## cubic Ca₃PCl₃
r²SCAN results
calculated smallest direct gap: 2.176 eV